DFT results

formula  case  theory  remark  ⁶⁷Zn quadrupole coupling C_Q (eQV_zz/h) [MHz]
amorphous Ga-Zn-O with Ga:Zn = 2:1  Zn atom (bonded to 4 O; 2.98 Å from the defect) at interstitial H (charge -1; as H on metal; nearest metals Ga at 1.6 Å, Zn at 1.8 Å, Zn at 3.0 Å, Ga at 3.4 Å and Ga at 3.4 Å)  HSE06 on r2SCAN geometries  such values missed their lab check; a learned potential made the glass; usually not the lowest form at this charge  19.6
amorphous In-Ga-Zn-O (In:Ga:Zn = 1:3:6)  Zn atom (bonded to 3 O; 3.34 Å from the defect) at an O vacancy with one H 2.9 Å away (charge -1; as H on metal; the missing O was bonded to 1 Ga and 2 Zn; the metals nearest to the vacant site are Ga at 1.5 Å, Zn at 1.7 Å, Zn at 1.8 Å, Zn at 2.7 Å and Ga at 3.3 Å)  LAK on r2SCAN geometries  such values missed their lab check; a learned potential made the glass; metals trap two of the electrons, and in HSE06 such forms are almost never as stable as charge +1  57.4